| formula | system | method | remark | thermochemical threshold at 0 K [eV] |
|---|---|---|---|---|
| the gas-phase dissociative ionization e⁻ + Te(SiMe3)F → TeF + SiMe3⁺ + 2 e⁻ | - | CCSD(T)//ωB97X-D3(BJ) | not checked against measurements | 9.07 |
| gas-phase dissociative ionization e⁻ + SnCl3(StBu) → SnCl2(StBu)⁺ + Cl + 2 e⁻ | - | B2GP-PLYP-D3(BJ)//ωB97X-D3(BJ) | not checked against measurements | 11.08 |
| gas-phase dissociative electron attachment e⁻ + SnMe(OMe) → Sn(OMe) + CH3⁻ | - | PBE0-D3(BJ)//ωB97X-D3(BJ) | not checked against measurements | 2.49 |
| gas-phase dissociative ionization e⁻ + MoCp(CO) → Mo(CO) + Cp⁺ + 2 e⁻ | - | ωB97M-V//ωB97X-D3(BJ) | not checked against measurements; a ground state's spin is unsure | 12.45 |
| reaction SbH2(SH)(g) + e⁻ → SbH(SH)⁻(g) + H(g) | - | PBE0-D3(BJ)//ωB97X-D3(BJ) | not checked against measurements | 1.12 |
| gas-phase dissociative ionization e⁻ + Mo(O)Me → MoO⁺ + CH3 + 2 e⁻ | - | CCSD(T)//ωB97X-D3(BJ) | not checked against measurements; some of this molecule's thresholds have a large triples correction; a ground state's spin is unsure | 10.27 |
| the gas-phase dissociative ionization e⁻ + GeMe3(OtBu) → GeMe3 + OtBu⁺ (rearranged) + 2 e⁻ | - | ωB97M-V//ωB97X-D3(BJ) | not checked against measurements | 9.84 |
| gas-phase ion-pair formation e⁻ + AlCl3(thf) → AlCl2(thf)⁺ + Cl⁻ + e⁻ | thf: tetrahydrofuran | PBE0-D3(BJ)//ωB97X-D3(BJ) | not checked against measurements | 7.44 |
| gas-phase dissociative electron attachment e⁻ + AlMe2(OH) → AlMe2 + OH⁻ | - | r²SCAN-D4//ωB97X-D3(BJ) | not checked against measurements | 3.80 |
| the gas-phase dissociative ionization e⁻ + TaI2 → TaI⁺ + I + 2 e⁻ | - | PBE0-D3(BJ)//ωB97X-D3(BJ) | not checked against measurements; includes a large, rough spin-orbit shift; a ground state's spin is unsure | 10.90 |
| gas-phase dissociative electron attachment e⁻ + SiH3(NsBu2) → SiH2(NsBu2) + H⁻ | - | PBE0-D3(BJ)//ωB97X-D3(BJ) | not checked against measurements | 2.97 |
| gas-phase EI fragmentation pathway RhCl(PF3) + e⁻ → Rh(PF3) + Cl⁺ + 2e⁻ | - | PBE0-D3(BJ)//ωB97X-D3(BJ) | not checked against measurements; a ground state's spin is unsure | 16.22 |
| ion-pair production in the gas phase (e + TiOI2 → TiOI⁺ + I⁻ + e) | - | r²SCAN-D4//ωB97X-D3(BJ) | not checked against measurements | 7.92 |
| gas-phase ion-pair formation e⁻ + SiMe2(SMe) → SiMe(SMe)⁺ + CH3⁻ + e⁻ | - | PBE0-D3(BJ)//ωB97X-D3(BJ) | not checked against measurements | 10.13 |
| gas-phase dissociative electron attachment e⁻ + TiF(NMe2) → Ti(NMe2) + F⁻ | - | ωB97M-V//ωB97X-D3(BJ) | not checked against measurements; a ground state's spin is unsure | 3.17 |
| gas-phase dissociative electron attachment e⁻ + SiCl3(OiPr) → SiCl2(OiPr) + Cl⁻ | - | PBE0-D3(BJ)//ωB97X-D3(BJ) | not checked against measurements | 1.18 |
| gas-phase dissociative electron attachment e⁻ + FeCpH(CO) → FeH(CO) + Cp⁻ | - | PBE0-D3(BJ)//ωB97X-D3(BJ) | not checked against measurements | 1.24 |
| gas-phase ion-pair formation e⁻ + Mo(tBu)F5 → MoF5⁻ + tBu⁺ + e⁻ | - | r²SCAN-D4//ωB97X-D3(BJ) | not checked against measurements | 4.99 |
| gas-phase electron-impact dissociative ionization Cu(CO)3 + e⁻ → CO⁺ + Cu(CO)2 + 2e⁻ | - | B2GP-PLYP-D3(BJ)//ωB97X-D3(BJ) | not checked against measurements | 15.08 |
| the gas-phase ion-pair formation e⁻ + Co(CO)2(NO)(CNMe) → Co(CO)2(CNMe)⁺ + NO⁻ + e⁻ | CNMe: methyl isocyanide | B2GP-PLYP-D3(BJ)//ωB97X-D3(BJ) | not checked against measurements | 7.72 |
| gas-phase ion-pair formation e⁻ + SiI(NMe2)2 → Si(NMe2)2⁺ + I⁻ + e⁻ | - | PBE0-D3(BJ)//ωB97X-D3(BJ) | not checked against measurements | 6.10 |
| gas-phase dissociative ionization e⁻ + RuCpMe(CO)2 → RuCpMe(CO) + CO⁺ + 2 e⁻ | - | ωB97M-V//ωB97X-D3(BJ) | not checked against measurements | 16.17 |
| the gas-phase dissociative ionization e⁻ + SiH(OH)3 → SiH(OH)2 + OH⁺ + 2 e⁻ | - | r²SCAN-D4//ωB97X-D3(BJ) | not checked against measurements | 18.53 |
| gas-phase dissociative ionization e⁻ + BF3(PMe3) → BF3⁺ + PMe3 + 2 e⁻ | - | B2GP-PLYP-D3(BJ)//ωB97X-D3(BJ) | not checked against measurements | 16.12 |
| the gas-phase dissociative electron attachment e⁻ + ZnH(OiPr) → ZnH⁻ + OiPr | - | ωB97M-V//ωB97X-D3(BJ) | not checked against measurements | 2.94 |
| B(OH)⁺ formation from gas-phase BH(OH) (e⁻ + BH(OH) → B(OH)⁺ + H + 2e⁻) | - | B2GP-PLYP-D3(BJ)//ωB97X-D3(BJ) | not checked against measurements | 11.92 |
| CoCl(AsH3)⁺ formation from gas-phase CoCl2(AsH3) (e⁻ + CoCl2(AsH3) → CoCl(AsH3)⁺ + Cl + 2e⁻) | - | CCSD(T)//ωB97X-D3(BJ) | not checked against measurements | 11.12 |
| the gas-phase dissociative ionization e⁻ + POF2 → PF2 + O⁺ + 2 e⁻ | - | PBE0-D3(BJ)//ωB97X-D3(BJ) | not checked against measurements | 18.89 |
| gas-phase dissociative ionization e⁻ + Rh(C5Me5)(CO) → Rh(C5Me5) + CO⁺ + 2 e⁻ | - | r²SCAN-D4//ωB97X-D3(BJ) | not checked against measurements; a ground state's spin is unsure | 16.33 |
| gas-phase dissociative ionization e⁻ + TiCpH3 → TiCpH2⁺ (rearranged) + H + 2 e⁻ | - | CCSD(T)//ωB97X-D3(BJ) | not checked against measurements; some of this molecule's thresholds have a large triples correction | 8.99 |
| electron-impact fragmentation of Sb(CF3)Cl2 gas into the positive ion SbCl2⁺ and the negative ion CF3⁻ | - | ωB97M-V//ωB97X-D3(BJ) | not checked against measurements | 8.80 |
| electron-attachment-induced cleavage of vapor-phase WOF4 into neutral WOF3 and the atomic fluorine anion | - | ωB97M-V//ωB97X-D3(BJ) | not checked against measurements | 2.13 |